DFT results

- Y2GaAl4Si in Amm2, under biaxial strain of +0.75% in the (001) plane: DFT-HSE06 mean density of states in a window of roughly ±0.2 eV centred on E_F 0.191 states/eV per atom, strain-induced change in total energy 0.416 meV/atom, average in-plane stress (σ_xx + σ_yy)/2 (tensile > 0) 0.495 GPa
- Nb5Mn4Ru in P4/mmm, biaxially strained by +3% in the (001) plane, cell otherwise fixed: DFT-PBEsol (remark: doubtful: the average over energy may be far from the value at the Fermi level itself, and can even change the other way) mean density of states in a window of roughly ±0.2 eV centred on E_F 0.589 states/eV per atom
- Sc5Fe4Ga in P4/mmm: DFT-r2SCAN (remark: doubtful) mean density of states in a window of roughly ±0.2 eV centred on E_F 1.066 states/eV per atom
- Rh8Au in I4/mmm, on the lattice of Rh8Ni: DFT-r2SCAN mean density of states in a window of roughly ±0.2 eV centred on E_F 1.377 states/eV per atom
- ZrSeTe in C2/m, [010] axis strained uniaxially by -1.6%: vdW-DF-cx mean density of states in a window of roughly ±0.2 eV centred on E_F 0.159 states/eV per atom
- AlB2-type MoB2, under biaxial strain of +1.5% in the (11-20) plane: r2SCAN-L mean density of states in a window of roughly ±0.2 eV centred on E_F 0.543 states/eV per atom, ⟨v_F⟩ 5.939 10⁵ m/s, strain-induced change in total energy 7.114 meV/atom, average in-plane stress (σ_xx + σ_yy)/2 (tensile > 0) 8.895 GPa
- HfFeAs in P-62m: MS1 (remark: not the ground state) mean density of states in a window of roughly ±0.2 eV centred on E_F 0.361 states/eV per atom, spin polarisation near the Fermi level 24.11 %, largest atomic spin magnetic moment 1.472 Bohr magnetons
- Ru3NiAl4 in Cmmm, [001] axis strained uniaxially by +1.6%: DFT-HSE06 mean density of states in a window of roughly ±0.2 eV centred on E_F 0.270 states/eV per atom
- Ru4CoNi3 in Imm2, at 20 GPa: DFT-r2SCAN mean density of states in a window of roughly ±0.2 eV centred on E_F 0.939 states/eV per atom, spin polarisation near the Fermi level 3.68 %, largest atomic spin magnetic moment 1.577 Bohr magnetons
- MnCo2Al3 in P4/mmm: MS-B86bl mean density of states in a window of roughly ±0.2 eV centred on E_F 0.368 states/eV per atom, spin polarisation near the Fermi level -58.88 %, largest atomic spin magnetic moment 2.085 Bohr magnetons
- TlKIn2O2 in Cm: TPSS mean density of states in a window of roughly ±0.2 eV centred on E_F 0.118 states/eV per atom
- NbV5C4 in P4/m: DFT-r2SCAN mean density of states in a window of roughly ±0.2 eV centred on E_F 0.500 states/eV per atom
- Fe4CoPd2Ni in I4/mmm: DFT-PBEsol mean density of states in a window of roughly ±0.2 eV centred on E_F 0.786 states/eV per atom, spin polarisation near the Fermi level -58.78 %, largest atomic spin magnetic moment 2.727 Bohr magnetons, magnetocrystalline anisotropy energy (MAE, easy axis positive) 0.004 meV/atom, magnetocrystalline anisotropy constant K (K > 0 for an easy axis) 0.056 MJ/m³, orbital contribution to the magnetic moment of the most magnetic element 0.057 Bohr magnetons
- EuNi2Ga in P63/mmc: HISS mean density of states in a window of roughly ±0.2 eV centred on E_F 0.417 states/eV per atom, spin polarisation near the Fermi level 6.75 %, largest atomic spin magnetic moment 6.952 Bohr magnetons
- TaW3C2N2 in Cm, [001] axis strained uniaxially by +1.6%: optB88-vdW mean density of states in a window of roughly ±0.2 eV centred on E_F 0.234 states/eV per atom
- MnRh2Ga in Fm-3m: OFR2 mean density of states in a window of roughly ±0.2 eV centred on E_F 0.629 states/eV per atom, ⟨v_F⟩ 2.350 10⁵ m/s, spin polarisation near the Fermi level 81.79 %, largest atomic spin magnetic moment 3.496 Bohr magnetons
- Hf4ZrRh in P4/mmm: DFT (LDA) mean density of states in a window of roughly ±0.2 eV centred on E_F 1.041 states/eV per atom
- Hf2HgC in Cmcm: DFT-r2SCAN mean density of states in a window of roughly ±0.2 eV centred on E_F 0.263 states/eV per atom
- ScPdNS in P4/mmm: DFT-HSE06 mean density of states in a window of roughly ±0.2 eV centred on E_F 0.191 states/eV per atom, ⟨v_F⟩ 11.45 10⁵ m/s
- MnRuBr6 in C2/m, under biaxial strain of -0.8% in the (010) plane: DFT (LDA) mean density of states in a window of roughly ±0.2 eV centred on E_F 0.838 states/eV per atom, spin polarisation near the Fermi level -10.84 %, largest atomic spin magnetic moment 4.100 Bohr magnetons
- Ta4Pt5Pd in P4/mmm, [100] axis strained uniaxially by +3%: HISS+SOC mean density of states in a window of roughly ±0.2 eV centred on E_F 0.503 states/eV per atom
- TaVN in P4/nmm: DFT-PBEsol mean density of states in a window of roughly ±0.2 eV centred on E_F 0.414 states/eV per atom
- Sr2AuZn in P21/m, +0.75% biaxial strain in the (001) plane: DFT-PBEsol mean density of states in a window of roughly ±0.2 eV centred on E_F 0.651 states/eV per atom, strain-induced change in total energy 0.447 meV/atom, average in-plane stress (σ_xx + σ_yy)/2 (tensile > 0) 0.290 GPa
- BaMnNiP2 in I-4m2, +1.5% shear strain between [001] and [100]: vdW-DF2 mean density of states in a window of roughly ±0.2 eV centred on E_F 0.660 states/eV per atom, strain-induced change in total energy 0.500 meV/atom, shear stress 0.533 GPa
- Sc4Sb2PSe in P4/mmm, on the lattice of Sc4As2PSe: r2SCAN+rVV10 mean density of states in a window of roughly ±0.2 eV centred on E_F 0.231 states/eV per atom
- CoPd3 in Cmmm: DFT (LDA) mean density of states in a window of roughly ±0.2 eV centred on E_F 1.407 states/eV per atom, ⟨v_F⟩ 2.559 10⁵ m/s, spin polarisation near the Fermi level -64.17 %, largest atomic spin magnetic moment 2.087 Bohr magnetons; vs experimental value: CoPd3 (phase not stated): ordered moment 2 μB (for Co, neutron diffraction)
- TaV4Mo in Cmmm: HISS mean density of states in a window of roughly ±0.2 eV centred on E_F 0.870 states/eV per atom
- LaCo2B2 in I4/mmm: DFT-HSE06 mean density of states in a window of roughly ±0.2 eV centred on E_F 0.281 states/eV per atom
- Co6In2SnSb in P-6m2: DFT-PBEsol mean density of states in a window of roughly ±0.2 eV centred on E_F 1.447 states/eV per atom, spin polarisation near the Fermi level -56.56 %, largest atomic spin magnetic moment 1.147 Bohr magnetons
- Au4Ag2Sn3 in C2/m: vdW-DF-cx (remark: doubtful: it relaxed to a cell whose proportions differ from the given one's by over 8%) mean density of states in a window of roughly ±0.2 eV centred on E_F 0.307 states/eV per atom
- BaZnSb2 in I4/mmm, on the lattice of BaZnBi2: vdW-DF2 mean density of states in a window of roughly ±0.2 eV centred on E_F 0.214 states/eV per atom
- TaNi6As in P4/mmm: DFT-r2SCAN mean density of states in a window of roughly ±0.2 eV centred on E_F 0.723 states/eV per atom